Computed values

Within r2SCAN+rVV10, amorphous C67Si33 at 2.208 g/cm³ (remark: a learned potential made the glass) is found to have a harmonic phonon specific heat at 500 K of 1.08 J g⁻¹ K⁻¹ and a harmonic phonon specific heat at 600 K of 1.16 J g⁻¹ K⁻¹.